Q: What does DFT (PBEsol) give for 6H-SiC [P63mc] (remark: doubtful: it includes the strain energy of another functional's geometry)?
A: The E − E(R3m) is 0.10 meV atom⁻¹.